Within DFT (r2SCAN), Hg substituting for Ag in Ag4SSe (P4mm) (1 in 16) is found to have a net spin magnetisation per cell of 1 Bohr magnetons and a largest single-site spin moment (m_max) of 0.187 Bohr magnetons.